Computed values

SiClCH2CHCH2* → CH2CHCH2* + SiCl* step on the Ni/Si-terminated NiSi(010) slab (bulk axes ordered b < a < c); rev-vdW-DF2; C-Si separation at the saddle point for the dissociating bond: 2.29 Å; ν_imag of the transition state (magnitude, slab frozen): 150 cm⁻¹; net atomic Bader charges summed over the adsorbate in the transition state: -1.11 e; ZPVE correction to the forward barrier height: -0.04 eV